compound, symmetry, system, functional, result
CrPt6In, P4/mmm, "Sn substituting for In, 1 in 4", DFT-r2SCAN, density of states within about 0.4 eV of the Fermi level 0.884 states/eV per atom; spin polarisation near the Fermi level 38.96 %; net spin moment of the cell 12.28 μB; largest spin moment on one atom 3.161 μB
Ga1 Hf2 Si1 Ta2, "C2, monoclinic", -, DFT (LDA), density of states within about 0.4 eV of the Fermi level 0.481 states/eV per atom